| formula | case | method | remark | result |
|---|---|---|---|---|
| a-Ga-Zn-O (cation ratio Ga:Zn = 1:5) | Zn atom (neighbours O at 1.93, 1.96, 1.99 and 2.00 Å; nearest metal Zn at 2.93 Å), pristine, quenched model 4 | DFT-r2SCAN | not checked against measurements; a learned potential made the glass | Zn 1s binding energy shift without final-state effects, relative to the Zn average in the defect-free film -0.10 eV |
| a-Ga-Zn-O (cation ratio Ga:Zn = 1:2) | Zn atom (bonded to 4 O; to 3 O without the defect; 2.59 Å from the defect) at an O vacancy with one H 2.1 Å away (charge +1; as H on metal; the missing O was bonded to 3 Ga; the metals nearest to the vacant site are Ga at 1.9 Å, Ga at 2.2 Å, Ga at 2.4 Å, Zn at 2.6 Å and Zn at 2.7 Å) | DFT-r2SCAN | not checked against measurements; a learned potential made the glass; without the cell's charged background, about 0.2 eV higher per unit of positive charge; with the core hole its sign may differ | Zn 1s binding energy shift without final-state effects, relative to the Zn average in the defect-free film 0.16 eV; initial-state Zn 1s core-level binding energy shift relative to the same atom in the defect-free structure -0.43 eV |